Computed values

According to WC, the (001) TiAu2 surface in I4/mmm (t_film = 16.9 Å) (remark: doubtful: it includes the strain energy of another functional's geometry) has a surface energy σ of 1.93 J/m².

According to GGA-PBE, the (11-20) GaAlPSb surface in R3m (t_film = 6.1 Å) (remark: doubtful: it includes the strain energy of another functional's geometry) has a surface energy σ of 0.57 J/m².

According to PET-MAD-S 1.6 (machine-learned potential), the (010) Cd3SeTe2 surface in Imm2 (t_film = 6.9 Å) has a surface energy σ of 0.31 J/m².

At the PET-OMat-S (machine-learned potential) level, the (11-20) surface of Ru2Ni2SiGe in P3m1 (8.2 Å film) shows a surface energy σ of 1.55 J/m².

At the MS2 level, the (010) surface of TaWGeSi3 in Amm2 (4.6 Å film) (remark: doubtful: it includes the strain energy of another functional's geometry) shows a surface energy σ of 2.24 J/m².

According to GGA-PBEsol, the (11-20) MgZnSe2 surface in R3m (t_film = 6.1 Å) has a surface energy σ of 0.47 J/m².

According to GGA-PBE, the (100) surface of NbW2Mo2 in C2/m (19.6 Å film) has a surface energy σ of 3.37 J/m².

At the PET-OMAD-S (machine-learned potential) level, the (001) CrB-type CaSi surface in Cmcm (t_film = 3.9 Å) shows a surface energy σ of 0.86 J/m².